Simulation summary

Calculations on V on Si's site at the C core of the Lomer edge dislocation in SiC in F-43m (Burgers vector 1/2⟨110⟩, line along ⟨110⟩, glide plane (001), core structure: 5/7 ring, one defect per 12.3 Å of line) with r2SCAN (remark: this method missed its lab check in Si; may be much too strong, as the cell's other dislocations add to the shear; the crystal between the cell's cores is strongly sheared) yield a binding energy to the dislocation (positive if they attract, Fermi level 0.34 eV above the valence band) of 0.49 eV and a binding energy to the dislocation (positive if they attract, Fermi level 1.66 eV above the valence band) of 1.58 eV.
With dielectric-dependent r²SCAN hybrid on r²SCAN geometries, we obtain for tungsten replacing silicon at the Frank partial dislocation bordering an inserted extra plane in Si in Fd-3m (Burgers vector 1/3⟨111⟩, line along ⟨110⟩, fault plane (111), core structure: 5/7 ring, with every atom fourfold, one defect per 15.4 Å of line) (remark: the same calculation in r2SCAN missed its lab check) a binding energy to the dislocation (positive if they attract, charge 0) of 1.46 eV.